Formula & System & Theory & Remark & Core-level W 4f7/2 binding energy (from the Fermi level, calibrated to one measured line) [eV] & Core-level W 4f7/2 binding-energy shift (relative to the substrate's own line) [eV] \\
\hline
pristine W(110) & surface W atom (bonded to 10 W, and to C of the adsorbate; level with the adsorbate-free surface's top heavy atom; one of 3 alike) beside the adsorbed product of the step Ru(dmbd)(CO)3 → Ru(dmbd)(CO)2* + CO* (dmbd = 2,3-dimethylbutadiene), surface concentration Γ = 0.88 nm⁻² & RPBE ΔSCF on r2SCAN+rVV10 geometries & its lab check passed, but had no case like this; the product may have lower forms & 31.17 & -0.22 \\